Simulation summary

Na2Tb3Mg2Zr2B8 in P-3m1 | r2SCAN+rVV10 | density 5.18 g/cm³ | energy above competing phases 36 meV/atom | states at Fermi level 0.30 per eV per atom
Sc4GeS3 in Pnnm | DFT-r2SCAN | bulk modulus 96 GPa
Pt3Au in No. 123 | DFT-r2SCAN | density 20.50 g/cm³ | energy above competing phases 12 meV/atom | cohesive energy 5.08 eV/atom | states at Fermi level 1.18 per eV per atom
BaSnF6 in No. 148 | rev-vdW-DF2 | formation energy -3.19 eV per atom
Ca3Dy2Ge3O12 in Ia-3d, (110) surface | DFT-r2SCAN (remark: 4f levels left out) | ionization energy 5.46 eV
La3Nb4C7 in No. 71 | DFT-r2SCAN | magnetic moment 0.00 μB per atom
ScTaO4 in P-421m | DFT-r2SCAN | shear modulus 106 GPa | Young's modulus 272 GPa
BaLa2ZnO5 in No. 140, (102) surface plane | DFT-r2SCAN | surface energy 0.97 J/m²
Si39C41 in Pm, (010) surface | DFT-r2SCAN | surface energy 2.74 J/m²
Fe7Ni16B6 in No. 216 | DFT-r2SCAN | density 8.13 g/cm³ | cohesive energy 5.13 eV/atom | states at Fermi level 0.741 per eV per atom
Ta6Au5C4 in No. 166, (0001) surface plane | RPBE (remark: on (0001), next to Au) | barrier to splitting gaseous H2O in RPBE 1.85 eV | transition-state energy for splitting H2O in RPBE 1.85 eV | energy of H2O's fragments side by side in RPBE 1.56 eV
K5Bi5Te4S6 in No. 2 | r2SCAN+rVV10 | magnetic moment 0.00 μB per atom
KNaPtSiTe4 in No. 140 | DFT-HSE06 | calculated band gap 1.62 eV
Rb2CuP in Cmcm | r2SCAN+rVV10 | shear modulus 9 GPa | Young's modulus 25 GPa
Lu2InSi2 in Pbam, (110) surface | DFT-r2SCAN | surface energy 0.91 J/m²
Zn3V2O8 in P4332 | r2SCAN+U | mean surface energy of the equilibrium shape 0.80 J/m² | flatness of the equilibrium shape 1 | elongation of the equilibrium shape 1 | sphericity of the equilibrium shape 0.96 | formation energy of a 5 nm particle -2.002 eV per atom
hexagonal perovskite CsCdCl3 | r2SCAN+rVV10 | bulk modulus 30 GPa
Ga3SbO6F2 in No. 65 | optB86b-vdW | calculated least direct gap 1.64 eV
Li2B6O9F2 in No. 9 | DFT-r2SCAN | shear modulus 20 GPa | Young's modulus 51 GPa
LiIn5Se4S4 in No. 216 | r2SCANh | calculated band gap 0.98 eV
Nb4BS4 in No. 140 | DFT-r2SCAN | formation energy -1.02 eV per atom
VCo2B4 in Immm, (101) surface, no spin | DFT-r2SCAN | surface energy 2.71 J/m²
BaPdGe3 in I4mm | DFT-r2SCAN | volume 21.8 Å³ per atom
Al3AsP2 in No. 36 | DFT-HSE06 | calculated least direct gap 2.87 eV
Cs2BaTe2 in No. 164 | r2SCAN+rVV10 | volume 49.2 Å³ per atom
Ti4B2O11 in No. 13 | DFT-r2SCAN | density 3.75 g/cm³ | energy above competing phases 70 meV/atom | cohesive energy 6.69 eV/atom
GeSi35C36 in P3m1 | DFT-HSE06 | calculated least direct gap 4.03 eV
Cu2AuTaTe4 in P-42m, (102) surface | r2SCAN+rVV10 | surface energy 0.66 J/m²
La3Cu4Si4 in No. 71, (001) surface plane | DFT-r2SCAN | work function 2.37 eV
LuGaAs2 in No. 156 | HSE06 with spin-orbit coupling | calculated band gap 0.52 eV
Ag15GaBP15N32 in No. 82 | r2SCANh | density 6.28 g/cm³
Sc15VReRu8Pt7 in R3m | DFT-PBEsol | magnetic moment 0.00 μB per atom